| compound | space group | case | functional | remark | result |
|---|---|---|---|---|---|
| GaP | - | Ge_P, in the q = -1 charge state | r2SCAN | - | Bader charge of Ga (mean over 4 atoms 2.4 Å from the defect's centre) 0.64 e; Bader charge of P (mean over 12 atoms 3.9 Å from the defect's centre) -0.80 e |
| GaSb | - | O_Sb, in the q = +1 charge state | r2SCAN | - | Bader charge of Ga (mean over 3 atoms 2.0 Å from the defect's centre) 0.65 e; Bader charge of Sb (mean over 3 atoms 3.8 Å from the defect's centre) -0.31 e; Bader charge of Ga (one atom 3.9 Å from the defect's centre) 0.32 e; Bader charge of Sb (mean over 6 atoms 4.2 Å from the defect's centre) -0.32 e; Bader charge of Ga (mean over 2 atoms 4.6 Å from the defect's centre) 0.31 e; Bader charge of Sb (mean over 3 atoms 5.0 Å from the defect's centre) -0.31 e |
| ordered Hf0.5Zr0.5O2 | Pc | (C_O + Ga_Hf) complex, polar orthorhombic phase, Hf and Zr in alternate (001) planes, charge -3, on the O site with 2 Hf at 2.12 to 2.24 Å and 2 Zr at 2.15 to 2.26 Å, atom: Ga with 1 C at 1.94 Å and 4 O at 1.94 to 2.44 Å, part of the defect | r2SCAN | - | Bader charge of Ga (ground state) 1.70 e |
| clean GaN(10-10) surface | - | surface Ga atom (bonded to 4 N, and to Al of the adsorbate; 1.1 Å below the adsorbate-free surface's top heavy atom) beside reacted AlMe3 (split into CH3Al (on Ga and N) and 2 × CH3 (on Ga)), areal coverage of 1.01 per square nanometer | r2SCAN on r2SCAN+rVV10 geometries | other products may be lower | Bader charge of Ga (ground state) 1.56 e; Bader charge of Ga (with the core hole, counting its charge) 1.87 e |
| β-Ga2O3 | - | Ni_Ga, charge +1, on the Ga site with 6 O at 1.94 to 2.07 Å, atom: Ga with 6 O at 1.92 to 2.11 Å, 3.1 Å from the defect | r2SCAN | - | Bader charge of Ga (ground state) 1.99 e; change in the Bader charge of Ga (from the perfect crystal) -0.01 e |
| TMS-functionalized α-cristobalite SiO2(101) with 2.4 O-TMS and 2.4 OH per nm² | - | Ga atom (bonded to 3 Cl, and to O of the surface) of intact adsorbed GaCl3, areal coverage of 0.61 per square nanometer | r2SCAN on r2SCAN+rVV10 geometries | one of several forms of this termination | Bader charge of Ga (ground state) 1.66 e; Bader charge of Ga (with the core hole, counting its charge) 1.97 e; adsorbate's gain of Bader electrons with the core hole (which overstates the charge transfer) 0.16 |
| Ta5N6 | P63/mcm | interstitial Ga (Ga_i) diffusion | r2SCAN | - | Bader charge of Ga (at the transition state) 1.22 e; magnetic moment of Ga (at the transition state) 0 μB; relaxation volume (at the transition state) 16.4 Å³; shortest Ga-N distance (at the transition state) 1.89 Å |
| RhSi | Pnma | interstitial Ga (Ga_i) diffusion, lattice constants ordered as b < a < c | r2SCAN | - | Bader charge of Ga (at the transition state) 0.35 e; magnetic moment of Ga (at the transition state) 0 μB; relaxation volume (at the transition state) 19.0 Å³; shortest Ga-Si distance (at the transition state) 2.35 Å; shortest Ga-Rh distance (at the transition state) 2.38 Å |